[rev-vdW-DF2] reaction Mo(N(CH3)2)4(g) + 3 CH3CH2OH(g) → Mo(s) + HN(CH3)2(g) + 3 CH3CHO(g) + 3/2 C2H2(g) + 3 HCN(g) + 17/2 H2(g) (remark: this method missed its lab check, putting depositions too far uphill): electronic energy of reaction = 11.72 eV, reaction free energy at 200 °C with each gas at 1 bar = 0.80 eV, reaction free energy at 300 °C with each gas at 1 bar = -1.00 eV, reaction free energy at 400 °C with each gas at 1 bar = -2.82 eV
[r2SCAN+rVV10//rev-vdW-DF2] reaction Ir(EtCp)(CO)2(g) + 1/2 O3(g) → Ir(s) + cyclo[C(CHCH3)CHCHCHCH](g) + 2 CO(g) + 1/2 O2(g) + 1/2 H2O(g) (remark: this method missed its lab check, putting depositions too far uphill): electronic energy of reaction = 0.48 eV, reaction free energy at 200 °C with each gas at 1 bar = -1.51 eV, reaction free energy at 300 °C with each gas at 1 bar = -1.89 eV, reaction free energy at 400 °C with each gas at 1 bar = -2.26 eV
[RPBE//rev-vdW-DF2] reaction Ni(dmap)2(g) + 2/3 Si3H8(g) → NiSi2(s) + CH3N(CH3)CH2C(CH3)O(g) + CH3CHCH2(g) + CH3NCH2(g) + 8/3 H2(g) + H2O(g), dmap: 1-dimethylamino-2-propoxide (remark: this method missed its lab check, putting depositions too far uphill): electronic energy of reaction = -0.94 eV, reaction free energy at 200 °C with each gas at 1 bar = -5.07 eV, reaction free energy at 300 °C with each gas at 1 bar = -5.84 eV, reaction free energy at 400 °C with each gas at 1 bar = -6.61 eV
[optB88-vdW//rev-vdW-DF2] reaction Ru(CH2CHCH2)2(cod)(g) + 3 H2(g) → Ru(s) + 7 C2H4(g), cod: 1,5-cyclooctadiene (remark: this method missed its lab check, putting depositions too far uphill): electronic energy of reaction = 1.71 eV, reaction free energy at 200 °C with each gas at 1 bar = -1.50 eV, reaction free energy at 300 °C with each gas at 1 bar = -2.18 eV, reaction free energy at 400 °C with each gas at 1 bar = -2.84 eV
[optB88-vdW//rev-vdW-DF2] the reaction Rh(MeCp)(chd)(g) → Rh(s) + cyclo[C(CH2)CHCHCHCH](g) + C6H6(g) + 3/2 H2(g), chd: 1,3-cyclohexadiene (remark: this method missed its lab check, putting depositions too far uphill): electronic energy of reaction = 0.95 eV, reaction free energy at 200 °C with each gas at 1 bar = -1.11 eV, reaction free energy at 300 °C with each gas at 1 bar = -1.46 eV, reaction free energy at 400 °C with each gas at 1 bar = -1.81 eV
[rev-vdW-DF2] the reaction CoH(PF3)4(g) + SiH3N(CH3)2(g) → CoSi(s) + 4 PF3(g) + CH3NCH2(g) + 5/2 H2(g) (remark: this method missed its lab check, putting depositions too far uphill): electronic energy of reaction = 2.18 eV, reaction free energy at 200 °C with each gas at 1 bar = -2.08 eV, reaction free energy at 300 °C with each gas at 1 bar = -2.86 eV, reaction free energy at 400 °C with each gas at 1 bar = -3.64 eV
[optB88-vdW//rev-vdW-DF2] reaction TaCl5(g) + 9 SiH2I2(g) → TaSi2(s) + 9/2 SiI4(g) + 5/2 SiCl2(g) + 9 H2(g) (remark: this method missed its lab check, putting depositions too far uphill): electronic energy of reaction = 2.27 eV, reaction free energy at 200 °C with each gas at 1 bar = -0.76 eV, reaction free energy at 300 °C with each gas at 1 bar = -1.32 eV, reaction free energy at 400 °C with each gas at 1 bar = -1.88 eV
[optB88-vdW//rev-vdW-DF2] reaction Co(acac)2(g) + 2 Al(CH3)2Cl(g) → CoAl(s) + 1/2 AlCl3(g) + 1/2 AlCl(g) + 7/2 C2H4(g) + 4 CO(g) + 3 CH4(g), acac: acetylacetonate (remark: this method missed its lab check, putting depositions too far uphill): electronic energy of reaction = 5.05 eV, reaction free energy at 200 °C with each gas at 1 bar = -1.15 eV, reaction free energy at 300 °C with each gas at 1 bar = -2.32 eV, reaction free energy at 400 °C with each gas at 1 bar = -3.47 eV
[RPBE//rev-vdW-DF2] the reaction Ti(N(CH3)2)3Cp(g) + 3/2 [AlI3]2(g) + 11/2 H2(g) → Al3Ti(s) + 3 CH3NCH2(g) + 5/2 C2H4(g) + 9 HI(g) (remark: this method missed its lab check, putting depositions too far uphill): electronic energy of reaction = 11.62 eV, reaction free energy at 200 °C with each gas at 1 bar = 6.08 eV, reaction free energy at 300 °C with each gas at 1 bar = 5.04 eV, reaction free energy at 400 °C with each gas at 1 bar = 4.01 eV
[r2SCAN+rVV10//rev-vdW-DF2] reaction Ti(CH3)Cl3(g) + 2 SiCl4(g) + 6 H2(g) → TiSi2(s) + CH4(g) + 11 HCl(g) (remark: this method missed its lab check, putting depositions too far uphill): electronic energy of reaction = 7.77 eV, reaction free energy at 200 °C with each gas at 1 bar = 5.74 eV, reaction free energy at 300 °C with each gas at 1 bar = 5.29 eV, reaction free energy at 400 °C with each gas at 1 bar = 4.86 eV
[rev-vdW-DF2] MoBr4(g) + 4/3 Si3H8(g) → MoSi2(s) + 2 SiBr2(g) + 16/3 H2(g) (remark: this method missed its lab check, putting depositions too far uphill): electronic energy of reaction = -1.64 eV, reaction free energy at 200 °C with each gas at 1 bar = -4.44 eV, reaction free energy at 300 °C with each gas at 1 bar = -4.96 eV, reaction free energy at 400 °C with each gas at 1 bar = -5.48 eV
[r2SCAN+rVV10//rev-vdW-DF2] reaction 2 Ni(acac)2(g) + 8 Al(CH3)2Cl(g) → Ni2Al3(s) + 4 Al(acac)Cl2(g) + Al(CH3)3(g) + 13 CH3(g), acac: acetylacetonate (remark: this method missed its lab check, putting depositions too far uphill): electronic energy of reaction = 9.17 eV, reaction free energy at 200 °C with each gas at 1 bar = 3.62 eV, reaction free energy at 300 °C with each gas at 1 bar = 2.68 eV, reaction free energy at 400 °C with each gas at 1 bar = 1.76 eV
[RPBE//rev-vdW-DF2] the reaction Co(CO)3(NO)(g) + Si2H6(g) → CoSi2(s) + 3 CO(g) + 3 H2(g) + NO(g) (remark: this method missed its lab check, putting depositions too far uphill): electronic energy of reaction = 2.15 eV, reaction free energy at 200 °C with each gas at 1 bar = -1.02 eV, reaction free energy at 300 °C with each gas at 1 bar = -1.62 eV, reaction free energy at 400 °C with each gas at 1 bar = -2.21 eV
[rev-vdW-DF2] reaction NiCp(NO)(g) + SiH2Cl2(g) → NiSi(s) + 2/3 CpH(g) + 1/3 C2H2(g) + CO(g) + 1/6 H2(g) + 1/2 N2(g) + 2 HCl(g) (remark: this method missed its lab check, putting depositions too far uphill): electronic energy of reaction = 0.29 eV, reaction free energy at 200 °C with each gas at 1 bar = -1.70 eV, reaction free energy at 300 °C with each gas at 1 bar = -2.07 eV, reaction free energy at 400 °C with each gas at 1 bar = -2.45 eV
[r2SCAN+rVV10//rev-vdW-DF2] reaction 2 Ni(iPr-dad)2(g) + SiHCl3(g) → Ni2Si(s) + 4 CH3CHCH2(g) + 4 CH3CN(g) + 4 C2H4(g) + 4 HCN(g) + 3 H2(g) + 3 HCl(g), iPr-dad: 1,4-diisopropyl-1,4-diazabutadiene (remark: this method missed its lab check, putting depositions too far uphill): electronic energy of reaction = 17.80 eV, reaction free energy at 200 °C with each gas at 1 bar = 0.72 eV, reaction free energy at 300 °C with each gas at 1 bar = -2.38 eV, reaction free energy at 400 °C with each gas at 1 bar = -5.48 eV
[r2SCAN+rVV10//rev-vdW-DF2] the reaction 3 NbSi2(s) + NbH3Cp2(g) → 4 NbC(s) + 6 SiC(s) + 13/2 H2(g) (remark: this method missed its lab check, putting depositions too far uphill): electronic energy of reaction = -4.55 eV, reaction free energy at 200 °C with each gas at 1 bar = -8.54 eV, reaction free energy at 300 °C with each gas at 1 bar = -9.11 eV, reaction free energy at 400 °C with each gas at 1 bar = -9.70 eV
[optB88-vdW//rev-vdW-DF2] reaction Ru(acac)2(CO)2(g) + 10 SiHCl3(g) → RuSi(s) + 5 SiCl4(g) + 4 SiCl2(g) + 5 C2H2(g) + 2 CO(g) + 2 H2(g) + 2 HCl(g) + 4 H2O(g), acac: acetylacetonate (remark: this method missed its lab check, putting depositions too far uphill): electronic energy of reaction = 20.15 eV, reaction free energy at 200 °C with each gas at 1 bar = 10.12 eV, reaction free energy at 300 °C with each gas at 1 bar = 8.20 eV, reaction free energy at 400 °C with each gas at 1 bar = 6.30 eV
[optB88-vdW//rev-vdW-DF2] reaction RhH(PF3)4(g) + SiH2Cl2(g) → RhSi(s) + 4 PF3(g) + 1/2 H2(g) + 2 HCl(g) (remark: this method missed its lab check, putting depositions too far uphill): electronic energy of reaction = 1.86 eV, reaction free energy at 200 °C with each gas at 1 bar = -1.53 eV, reaction free energy at 300 °C with each gas at 1 bar = -2.17 eV, reaction free energy at 400 °C with each gas at 1 bar = -2.80 eV
[RPBE//rev-vdW-DF2] the reaction 8/3 RhAl(s) + Rh(acac)(CO)2(g) → 4/3 Al2O3(s) + 11/3 Rh(s) + 21/4 C(s) + 7/4 CH4(g), acac: acetylacetonate (remark: this method missed its lab check, putting depositions too far uphill): electronic energy of reaction = -6.99 eV, reaction free energy at 200 °C with each gas at 1 bar = -6.58 eV, reaction free energy at 300 °C with each gas at 1 bar = -6.47 eV, reaction free energy at 400 °C with each gas at 1 bar = -6.36 eV
[RPBE//rev-vdW-DF2] reaction 6 Al(CH3CH(CH2)CH3)3(g) + Ru(CO)4(g) → RuAl6(s) + 9 CH3CH(CH3)CH3(g) + 9 CH3C(CH2)CH3(g) + 4 CO(g) (remark: this method missed its lab check, putting depositions too far uphill): electronic energy of reaction = -3.70 eV, reaction free energy at 200 °C with each gas at 1 bar = -14.86 eV, reaction free energy at 300 °C with each gas at 1 bar = -17.04 eV, reaction free energy at 400 °C with each gas at 1 bar = -19.18 eV